{"compound": "MnNa4N2S", "space_group": "P4/mmm, no. 123", "system": "at 1.5 GPa", "method": "DFT-r2SCAN", "lattice parameter along the a axis [Å]": 3.697, "lattice parameter c [Å]": 8.582, "ρ_calc [g/cm^3]": 2.931, "average nearest-neighbour interatomic distance [Å]": 2.250, "shortest Na–X distance (X in the first shell) [Å]": 2.371, "maximum first-shell bond length around sodium [Å]": 2.455}